Simulation summary

ωB97M-V//ωB97X-D3(BJ) gives gaseous MoOCl(NMe2)⁻ (doublet, anion of: chloro(dimethylamido)oxomolybdenum) an electronic energy of the quartet relative to the doublet of 0.25 eV.

r²SCAN-D4//ωB97X-D3(BJ) gives gaseous PtOF2⁺ (doublet, cation of: difluorooxoplatinum) an electronic energy of the quartet relative to the doublet of 0.46 eV.

PBE0-D3(BJ)//ωB97X-D3(BJ) gives gaseous RuCl2(NH2) (name: amidodichlororuthenium) an electronic energy of the quartet relative to the doublet of 0.11 eV.

PBE0-D3(BJ)//ωB97X-D3(BJ) gives gaseous Ir(iPr-amd)⁻ (doublet, rearranged, anion of: (N,N'-diisopropylacetamidinato)iridium) (remark: a ground state's spin is unsure) an electronic energy of the quartet relative to the doublet of 0.01 eV.